DFT results

r²SCAN+rVV10 predicts that the reaction Ru(tmm)(CO)3 → Ru(tmm)(CO)2* + CO* (Ru(tmm)(CO)3 = tricarbonyl(trimethylenemethane)ruthenium) at a full inhibitor layer of trimethoxy(propyl)silane (bound by Si(nPr)(OMe)3 → SiC5H13O2* + CH2O* + ½ H2; 2.0 per nm²), less one molecule per cell, on clean molybdenum (110) surface (surface cell area 1.54 nm²) (remark: the inhibitors move aside, over an unknown barrier) has a dTS(Ru–C), reacting atoms of 2.67 Å, a dTS(Ru–Mo), reacting atoms of 2.72 Å and a dTS(C–Mo), reacting atoms of 2.56 Å. r²SCAN+rVV10 predicts that the reaction O-H* + CoCp(CO)2 → O-Co(CO)2* + CpH (CoCp(CO)2 = dicarbonyl(cyclopentadienyl)cobalt) on model SiOCH: methylated a-SiO₂, 2.8 Si-CH₃ nm⁻², 1.4 OH nm⁻² (surface cell area 1.45 nm²) (remark: not checked against measurements; a structure isn't fully relaxed; one patch of a glass that a learned potential made; the slab may have a lower form) has a reaction energy between isolated reactants and isolated products of 1.64 eV and a gaseous product desorption energy of 0.84 eV. PBEsol on HSE06 geometries predicts that interstitial H in wurtzite AlN (P63mc) (charge 0, spin 1/2, about C3v symmetry) (remark: this charge is never the stable one) has a total net spin on aluminum atoms of 0.11 electrons, a total net spin on hydrogen atoms of 0.49 electrons and a total net spin on nitrogen atoms of 0.41 electrons. a collision-limit estimate on PBE0-D3(BJ) predicts that the gas-phase reaction Co(CO)2(NO)(NMe3) → Co(CO)(NO)(NMe3) + CO (remark: not checked against measurements; the functionals disagree widely) has a log10 of an upper bound on the high-pressure rate constant in s⁻¹ at 200 °C of 4.5, a log10 of an upper bound on the high-pressure rate constant in s⁻¹ at 300 °C of 6.9 and a log10 of an upper bound on the high-pressure rate constant in s⁻¹ at 400 °C of 8.7. LDA gives an anatase TiO₂ supercell of 16 formula units with 2 Ga and 1 W substituting for Ti (lowest-energy configuration in the search, zero-stress geometry, symmetry P4̄m2) (remark: not checked against measurements) a calculated VBM–CBM gap of 2.2 eV. ωB97M-V//r²SCAN+rVV10 gives GeH₄ on hydroxylated hexagonal La₂O₃(0001) at 10.0 OH nm⁻² (intact molecule, surface coverage 0.83 nm^-2) (remark: not checked against measurements; one of several forms of this termination; the surface is metastable, as it has a lower form) an adsorption energy E_ads (negative = exothermic) of -0.35 eV. r2SCAN gives an O atom (bonded to 2 In and 1 Ga; 3.56 Å from the defect) at interstitial H (charge -1; as a hydroxyl; nearest metals In at 2.6 Å, In at 2.7 Å, Ga at 2.8 Å, In at 2.8 Å and In at 3.0 Å) in amorphous In-Ga oxide (In:Ga = 1:1) (remark: not checked against measurements; a learned potential made the glass; the structure isn't a minimum in HSE06; metals trap two of the electrons, and in HSE06 such forms are almost never as stable as charge +1; includes a lasting rearrangement of the glass; without the cell's charged background, about 0.2 eV higher per unit of positive charge; with the core hole its sign may differ) an initial-state ΔBE(O 1s) vs. the O mean in the defect-free film of -0.56 eV and a ΔEB(O 1s, initial state) with respect to the same site in the defect-free cell of 0.07 eV. ωB97M-V/SMD//B3LYP-D4 with no outer waters predicts that [Ru(C₆H₅O₂)(H₂O)₄]²⁺ in aqueous solution (octahedral, doublet, ligand bound by 1 phenolic O and 1 phenolic OH, protonated at coordinated phenolic O; ligand, in any protonation state: catecholate) has an IAO charge on Ru of 1.36 e, an intrinsic atomic orbital charge on the catecholate ligand of -0.26 e, an average intrinsic atomic orbital (IAO) charge per coordinated water molecule of 0.23 e, a most positive H atomic charge (IAO) of 0.455 e and a Ru spin population of 0.81. rev-vdW-DF2 predicts that a 5-layer stack of WSe2 in AbA CaC BcB CbC BcB stacking (sites lettered from the bottom, anions in capitals) (remark: not checked against measurements) has an atom-averaged electrostatic potential of layer 2 minus that of layer 1 (counting from the bottom) of 61.9 mV, an atom-averaged electrostatic potential of layer 3 minus that of layer 2 (counting from the bottom) of 52.5 mV, an atom-averaged electrostatic potential of layer 4 minus that of layer 3 (counting from the bottom) of 0.5 mV and an atom-averaged electrostatic potential of layer 5 minus that of layer 4 (counting from the bottom) of -9.7 mV. CCSD(T)//ωB97X-D3(BJ) gives the gas-phase dissociative electron attachment e⁻ + HCOOMe → OCH3 + HCO⁻ (parent molecule: methyl formate) (remark: not checked against measurements) a thermochemical threshold Eth(0 K) of 3.94 eV. PBE0-D3(BJ)//ωB97X-D3(BJ) predicts that the gas-phase dissociative ionization e⁻ + GeMe2I2 → GeMe2I + I⁺ + 2 e⁻ (remark: not checked against measurements) has a thermochemical threshold Eth(0 K) of 13.28 eV. r²SCAN ΔSCF on r²SCAN+rVV10 geometries predicts that a surface Si atom (bonded to 4 Si, and to Ru of the adsorbate; 0.8 Å below the adsorbate-free surface's top heavy atom) beside reacted RuO4 (split into Ru (on Si), 2 × OH (with H from the slab, on Si) and 2 × O (on Si)) on Si(111):H with a single H on every topmost Si atom (surface coverage 0.87 nm⁻²) (remark: its lab check passed, but had no case like this; other products may be lower) has a Si 2p3/2 core-level binding energy (CLBE, from the surface's pre-adsorption vacuum level, aligned to one measured peak) of 103.40 eV, a Si 2p3/2 binding energy shift relative to the substrate peak of -0.59 eV, an initial-state Si 2p3/2 chemical shift referenced to the substrate signal of -0.68 eV and a final-state (screening) contribution to the Si 2p3/2 binding energy shift from the substrate line of 0.09 eV. optB88-vdW//rev-vdW-DF2 gives CH₃CHCH₂* ⟶ CH₂CHCH₂* + H* at the Si-terminated (011) facet of IrSi (lattice constants b < a < c) (remark: the same calculation in rev-vdW-DF2 missed its lab check) an intrinsic activation energy of the surface step, from the adsorbed reactant of 0.65 eV and a transition-state energy referenced to the vapour-phase reactant of -0.45 eV. HSE06 (relaxed in HSE06) gives (O₂)_i in a-GaZnO (Ga:Zn = 2:1) (relative to O₂ gas with EF at the conduction band minimum, for a void-adjacent site whose q = 0 configuration is triplet O₂ with neither O metal-bound) (remark: a learned potential made the glass; not checked against measurements, and a related check on crystals missed; without dispersion; one site in one model) a defect formation energy, q = 0 of 0.20 eV, a defect formation energy, q = -1 of -0.68 eV and a defect formation energy, q = -2 of -1.15 eV. ωB97M-V//ωB97X-D3(BJ) gives the reactant complex of the gas-phase abstraction TiCpCl3 + H → TiCpCl2 + HCl (multiplicity = 2) (remark: not checked against measurements) a H − H(separated reactants) at 298 K of 0.8 kJ mol⁻¹. r2SCAN predicts that Al migration by the interstitial mechanism in HfO2 (Pca21) (path: the lowest for long-range travel along one line, charge +1) (remark: energies and stresses disagree on it; not checked against measurements) has a migration volume ΔVm = ∂Em/∂P of 1.9 Å³. DD-PBE0 on HSE06 geometries gives Cl on C's site in C (Fd-3m) (charge +1, spin 1, about C2v symmetry, nucleus: Cl with 4 C at 1.69 to 2.03 Å, part of the defect, 2.03 Å from the atom with the most spin) a spin density integrated over the atom's Voronoi cell of 0.290 electrons. r²SCAN on r²SCAN+rVV10 geometries predicts that a free-standing (100) slab of polar orthorhombic (Pca21) ZrO₂ with 6 cation layers (polarization along c, H₂O adsorbed on both sides, 2 per side per 26 Å² surface cell) (remark: the same calculation in r2SCAN+rVV10 missed its lab check) has a surface energy γ (mean of both faces, relative to the crystal and free H2O at 0 K) of -0.1 J m-2 and an adsorption energy per H₂O relative to the bare film (negative if favorable) of -1.315 eV. harmonic transition-state theory on rev-vdW-DF2 gives the reaction RuO2* → RuO* + O* on Ru(0001) precovered with 15.7 Si per nm² (1.02 nm² cell) (remark: this method missed its lab check on clean surfaces' barriers; the layer is metastable; no saddle was found on the path) a log10(kf/s⁻¹) at 200 °C of 12.7, a log10(kf/s⁻¹) at 300 °C of 12.9, a log10(kf/s⁻¹) at 400 °C of 13.1, a log10 of the backward rate constant in site⁻¹ s⁻¹ at 300 °C and unit coverages of 9.7 and a log10 of the reaction probability per gas-surface collision at 300 °C of 0.0. r²SCAN with HSE06 band edges predicts that a substitutional La impurity at the Ga site (LaGa) in hexagonal GaN has a highest stable charge q of 1 e and a lowest stable net charge of 0.00 e. r²SCAN+rVV10 gives a free-standing slab model of the anatase (I41/amd) TiO₂ (110) surface containing 4 cation layers (adsorbate-free) (remark: not checked against measurements; the k-mesh can miss a band edge) a mean IE of the two faces of 7.51 eV, an E_vac − E_CBM averaged over both faces of 4.23 eV and a calculated VBM–CBM gap (counting any surface states) of 3.3 eV. scalar-relativistic CCSD(T) gives a pair of neutral Ge and Re atoms in vacuum (lowest electronic state found, relative to the separated-atom limit) (remark: not checked against measurements) a two-body interaction energy at 0.9 Å separation of 288.6 eV. ωB97M-V//ωB97X-D3(BJ) gives gaseous AlMe(Me-amd) (name: (N,N'-dimethylacetamidinato)(methyl)aluminium) an Al 3p character of the orbital vacated on vertical ionization of 45 %, an Al 3s character of the orbital vacated on vertical ionization of 27 %, a C 2p character of the orbital vacated on vertical ionization of 11 %, a fraction of the vertically ionized orbital outside the occupied free-atom shells of 6 % and an rms radius of the hole orbital for vertical ionization of 1.9 Å. scalar-relativistic CCSD(T) predicts that a pair of neutral Sb and I atoms in vacuum (lowest electronic state found, relative to the separated-atom limit) (remark: not checked against measurements) has a two-body interaction energy at 0.8 Å separation of 785.0 eV, a two-body interaction energy at 0.9 Å separation of 500.3 eV, a two-body interaction energy at 1 Å separation of 319.4 eV, a two-body interaction energy at 1.1 Å separation of 207.5 eV, a two-body interaction energy at 1.2 Å separation of 137.9 eV and a two-body interaction energy at 1.3 Å separation of 93.48 eV. LAK ΔSCF on r²SCAN geometries gives a Ti atom (bonded to 1 H at 1.78 Å and 6 N at 2.05 to 2.18 Å; bonded to the added H; 2.2 Å into the electrode from the electrode's outer plane) at interstitial H (3.2 Å into the electrode from the electrode's outer plane) in a stack of metal-insulator-metal stack (amorphous HfO₂, TiN(001) electrodes, O excess of 5.2 atoms/nm²) (remark: atoms' shifts narrowly missed their lab check; one small model of the interface; the stack has a lower, rebuilt form) a Ti 2p3/2 CEBE (zero at EF, scale calibrated to one measured line) of 455.03 eV and a Ti 2p CLS vs. the average BE in the defect-free electrode interior of 0.10 eV. optB88-vdW//rev-vdW-DF2 gives Ir(C2H5)F5 adsorbed on Al/Ir-terminated IrAl(110) (remark: the same calculation in rev-vdW-DF2 missed its lab check) a ΔE_form (ref. Ir(s), CH₄(g), HF(g), H₂(g)) of 1.81 eV. PBE0-D3(BJ)//ωB97X-D3(BJ) predicts that IrCl₃ + CH₃ → IrCl₂ + CH₃Cl (abstraction, gas phase) (remark: the same calculation in ωB97M-V missed its lab check on activation energies; strong spin-orbit coupling is left out) has a ΔH‡ for the quartet channel at T = 298 K referenced to the isolated reactants of -1.0 kJ mol⁻¹. RPBE ΔSCF on r²SCAN+rVV10 geometries gives an O atom (bonded to C, and to Si of the surface) of intact adsorbed acetic acid on CoSi₂(111) (bare, Si-Co-Si termination) (surface coverage 0.91 nm⁻²) (remark: not checked against measurements; at best metastable, as a reacted form is lower) an O 1s binding energy shift relative to O bonded to C in gas-phase AcOH (work function of the adsorbate-free surface added) of -0.06 eV. LDA on r²SCAN+rVV10 geometries predicts that Er substituting for Hf at the 180° domain wall on (010) in ferroelectric orthorhombic (Pca2_1) Hf₀.₅Zr₀.₅O₂ (wall: locally Pbca with tetragonal pattern reversed and polar layers in register, cation order: alternating planes along c, charge: -1, defect position: (0, 0, 0) in nonpolar parent cell, wall area per defect: 53 Å², wall motion: O crosses cation plane) (remark: not checked against measurements) has a domain-wall propagation barrier in the absence of the defect, at equal wall area of 0.766 eV. RPBE//rev-vdW-DF2 predicts that the reaction Al(N(CH3)2)* + H* → Al* + HN(CH3)2* on Al/Ni-terminated NiAl(110) (remark: the saddle is only one stage's, and another may be higher; DFT didn't follow the whole path) has a barrier height from the separately adsorbed reactants of 1.62 eV. PBEsol ΔSCF on r²SCAN+rVV10 geometries predicts that a C atom (in C3H9Si; bonded to 3 H and Si; one of 3 alike) of the adsorbed product of the step Ge-H* + SiMe3(NMe2) → Ge-SiMe3* + HNMe2 on H-covered Ge(100)-p(2×1) with all dimers doubly occupied (one H per dimer Ge) (surface coverage 0.78 nm⁻²) (remark: its lab check passed, but had no case like this; the product may have lower forms) has a C 1s core-level binding energy (CLBE, from the surface's pre-adsorption vacuum level, aligned to one measured peak) of 288.83 eV. HSE06 gives an O vacancy near the interface of amorphous ZrO2 on amorphous Al2O3 (5.7 Å into the amorphous ZrO2 from interface 1, at a site bonded to 3 Zr) (remark: one site in one model) a M_tot (spin) for charge state 0 of 0.00 Bohr magnetons and a shortest Zr-Zr distance across the vacancy in charge state 0 of 3.59 Å.